Compound; Symmetry; System; Method; Remark; Computed energy band gap [eV]; experimental value
monoclinic Zn₂MgS₃; Cm; (010) surface, slab thickness = 11.5 Å; DFT (PBE); -; 2.76; -
hexagonal WSeTe; P6₃mc; free-standing 2D crystal, 1-layer-thick film; HSE03; doubtful: the step to a band edge, which was taken from another method's bands, may not hold here; 1.66; -
SnCd2F6; I4/mmm; (100) surface, 4.0 Å film; optB88-vdW; -; 1.89; -
rutile SnO₂; -; -; DFT-LDA; -; 0.91; band gap 3.6 eV (n-type)
zinc-blende InSb; F4̄3m; (110) surface, slab thickness = 7.0 Å; revTPSS; -; 0.23; bulk InSb (ZnS type, F-43m): band gap 0.17 eV (298 K)
Ba4Hf3ZrS12; P-1; -; DFT (PBEsol); -; 1.05; -
NiSi₂; -; slab model of the (111) surface, about 9 Å thick, with platinum in place of the outermost silicon; DFT (PBE); -; 0.00; -
InAlPAs; R3m; (11-20) surface, 8.2 Å film; r2SCAN meta-GGA; -; 1.57; -